Task: estimate the r²SCAN result for half-Heusler TaRuSb.
Answer: formation energy -0.47 eV/atom

Task: estimate the Boltzmann equation in PET-MAD, on a structure that the potential relaxed and DFT didn't result for LuNbO4 (No. 15) (temperature: 300).
Answer: mean lattice thermal conductivity at 300 K by the Boltzmann equation in a learned potential 4.90 W/(m K), lattice thermal conductivity in its best direction at 300 K by the Boltzmann equation in a learned potential 5.61 W/(m K), lattice thermal conductivity in its worst direction at 300 K by the Boltzmann equation in a learned potential 3.70 W/(m K), ratio of the best direction's lattice thermal conductivity to the worst's at 300 K by the Boltzmann equation in a learned potential 1.52, mean lattice thermal conductivity with one isotope of each element at 300 K by the Boltzmann equation in a learned potential 4.90 W/(m K) and mean width of the phonons, as a share of their frequency, at 300 K by the Boltzmann equation in a learned potential 2.51 %

Q: What does the Boltzmann equation for a metal (r2SCAN, scaled by Ziman's formula, with PBEsol's spin-orbit correction) give for Hf3Tc2Tl (No. 123)?
A: The phonon-limited resistivity at 77 K by Ziman's formula in r2SCAN, with any correction for spin-orbit coupling is 4.54 μΩ cm.

Q: What does r2SCAN, from the Fermi surface give for Sc3RhC4 (No. 12)?
A: The mean plasma frequency is 2.01 eV.

Task: estimate the r²SCAN result for the (211) L12 PaIr3 surface.
Answer: work function 4.11 eV

Task: estimate the r2SCAN+U result for ScVO3 (No. 73) (temperature: 300) (remark: without scattering by spins).
Answer: lattice thermal conductivity in its best direction at 300 K by the Boltzmann equation in r2SCAN+U 16.74 W/(m K), mean lattice thermal conductivity with one isotope of each element at 300 K by the Boltzmann equation in r2SCAN+U 16.17 W/(m K), lattice thermal conductivity along a at 300 K by the Boltzmann equation in r2SCAN+U 16.74 W/(m K), lattice thermal conductivity along b at 300 K by the Boltzmann equation in r2SCAN+U 16.73 W/(m K) and lattice thermal conductivity along c at 300 K by the Boltzmann equation in r2SCAN+U 15.03 W/(m K)

Q: What does Boltzmann equation in the hybrid HSE06, with Ga's mass set to 280 give for Tb3GaTe2 (No. 71) (temperature: 300, mass of: Ga, mass: 280.0)?
A: The mean width of the phonons, as a share of their frequency, at 300 K by the Boltzmann equation in HSE06, with one element's mass changed is 0.74 %, the share of the lattice thermal conductivity that is tunnelling between modes at 300 K by the Boltzmann equation in HSE06, with one element's mass changed is 1.15 %, the share of the heat-carrying phonons' scattering that is by four-phonon collisions at 300 K by the Boltzmann equation in HSE06, with one element's mass changed is 12.6 % and the free path beyond which half of the heat is carried at 300 K by the Boltzmann equation in HSE06, with one element's mass changed is 38.4 nm.

Q: What does r²SCAN give for the (321) Sc4CoPt surface (No. 97)?
A: The surface energy is 1.46 J/m2.

Task: estimate the r²SCAN result for Fe2Pd5 (No. 15).
Answer: bulk modulus 174 GPa

Task: estimate the r²SCAN result for CaSO3 (No. 148).
Answer: volume 15.1 Å³/atom

Q: What does r2SCANh, of the electrons alone, at long wavelengths give for ordered ZnSe0.2S0.8 (No. 119)?
A: The birefringence is 0.001 and the refractive index is 2.311.

Q: What does phonons alone in r2SCAN, at 300 K give for Y5Ge3 (No. 193)?
A: The mean free path of electrons at 300 K in r2SCAN, with any correction for spin-orbit coupling is 3.8 nm and the phonon-limited resistivity at 300 K in r2SCAN, with any correction for spin-orbit coupling is 122.90 μΩ cm.

Task: estimate the r²SCAN result for YScO3 (Ibca).
Answer: bulk modulus 162 GPa

Q: What does HSE give for Cu2HgIn2S5 (No. 20) (temperature: 300)?
A: The lattice thermal conductivity in its best direction at 300 K by the Boltzmann equation in HSE06 is 2.54 W/(m K), the mean lattice thermal conductivity with one isotope of each element at 300 K by the Boltzmann equation in HSE06 is 2.10 W/(m K), the share of the heat-carrying phonons' scattering that is by four-phonon collisions at 300 K by the Boltzmann equation in HSE06 is 27.3 %, the free path beyond which half of the heat is carried at 300 K by the Boltzmann equation in HSE06 is 77.3 nm, the lattice thermal conductivity along a at 300 K by the Boltzmann equation in HSE06 is 1.48 W/(m K) and the lattice thermal conductivity along b at 300 K by the Boltzmann equation in HSE06 is 2.24 W/(m K).

Task: estimate the HSE result for SrLaGa3O7 (No. 35).
Answer: computed band gap 5.04 eV

Task: estimate the Boltzmann equation in r2SCAN result for NaNb3O8 (No. 14).
Answer: share of the lattice thermal conductivity that is tunnelling between modes at 300 K by the Boltzmann equation in r2SCAN 22.51 %, ratio of the best direction's lattice thermal conductivity to the worst's at 300 K by the Boltzmann equation in r2SCAN 1.87, lattice thermal conductivity in its worst direction at 300 K by the Boltzmann equation in r2SCAN 2.18 W/(m K), mean width of the phonons, as a share of their frequency, at 300 K by the Boltzmann equation in r2SCAN 2.47 % and mean lattice thermal conductivity in r2SCAN at 300 K 2.99 W/(m K)